Calculated properties

compound	system	functional	remark	log10 of the uptake rate on Cu(111) over that on SiO2 (150 °C)
clean (111) surface of copper in comparison with amorphous SiO2 bearing 4.1 OH per square nanometer	initial uptake of HfCl4 after the inhibitor 2,2,6,6-tetramethyl-3,5-heptanedione (enol) (100 Pa; a layer with a one-molecule gap in each cell wherever it stays), at 10 Pa precursor	transition-state theory on r2SCAN+rVV10 (no better than guessing on published processes)	this method missed its lab check on sticking probabilities; first steps on ideal surfaces, not a film's selectivity; one patch of a glass that a learned potential made; the slab has a lower form; this approach missed its lab check on selectivity; uptake on Cu(111) is rough; uptake on SiO2 may be too low	0.0